{"compound": "manganese chromium fluoride (MnCrF7)", "space_group": "P-1", "method": "r²SCAN+U+rVV10", "E_form [eV atom⁻¹]": -2.7}
{"compound": "rutile iron difluoride", "lab value": "formation enthalpy = -706 kJ/mol (298 K)", "method": "r²SCAN+U", "E_form [eV atom⁻¹]": -2.5}
{"compound": "NaPb3PmO5", "space_group": "Pmma", "method": "r2SCAN meta-GGA", "E_form [eV atom⁻¹]": -1.8}
{"compound": "Ba2La2NiAs4", "space_group": "P-6m2", "method": "r2SCAN meta-GGA", "E_form [eV atom⁻¹]": -1.2}